Formula, System, Functional, TS bond length of the new H-C bond [Å], TS bond length of the scissile O-H bond [Å], TS bond length of the scissile Ga-C bond [Å], Lower limit for the imaginary reaction-coordinate frequency of the activated complex [cm-1]
"hydroxylated α-Al2O3(0001), with 15.3 bridging OH per nm²", "reaction O-H* + (O)2GaEt* → (O)3Ga* + C2H6 (later ligand exchange; following O-H* + GaEt3 → O-GaEt2* + C2H6 and then O-H* + O-GaEt2* → (O)2GaEt* + C2H6; the grafted Ga is bonded to two O and one OH of the surface), periodic cell with a 1.37 nm² cross section", r2SCAN+rVV10, 1.41, 1.28, 2.19, 1385